When hexagonal AlGa3N4 in P6_3mc, #186 (temperature: 500) is calculated with Boltzmann equation in r2SCAN, the directionally averaged lattice thermal conductivity κ_L at 500 K from the r2SCAN phonon BTE is 68.21 W/m-K, the lowest directional κ_L at 500 K (r2SCAN, phonon BTE) is 66.70 W/m-K, the κ_L,max/κ_L,min at 500 K (r2SCAN, BTE) is 1.07, the mean relative phonon linewidth at 500 K (BTE, r2SCAN) is 0.65 % and the fractional contribution of intermode tunnelling to κ_ph at T = 500 K from the phonon Boltzmann equation in r2SCAN is 0.68 %. We ran DFT (r2SCAN) on hexagonal Ti2Mg3LiB12 in P6mm, #183 and found that its elastic shear modulus is 139 GPa and its modulus of elasticity in tension is 323 GPa. We ran DFT (r2SCAN) on triclinic Ti3Hf2GeO12 in P-1, #2 and found that its formation energy is -3.22 eV per atom. In the lab, BeAl2O4 (olivine, Pnma) shows a thermal conductivity of 0.23 W/(cm K) (single crystal). When cubic beryllium aluminium oxide in Fd-3m, #227 (temperature: 300, grain: 20) is calculated with DFT (r2SCAN), the κ_L along the highest-κ direction at room temperature (r2SCAN, BTE) is 34.95 W/m-K, the κ_L (avg., isotopically pure, 300 K, r2SCAN-BTE) is 35.14 W/m-K, the Γ_4ph/Γ_total of heat-carrying phonons at room temperature (r2SCAN, BTE) is 4.0 %, the phonon mean free path at 50% cumulative lattice thermal conductivity at room temperature (BTE, r2SCAN) is 48.2 nm, the phononic thermal conductivity κ_ph parallel to the crystallographic a axis at room temperature from the BTE at the r2SCAN level is 34.95 W/m-K and the b-axis lattice thermal conductivity at room temperature from the Boltzmann transport equation with r2SCAN is 34.95 W/m-K.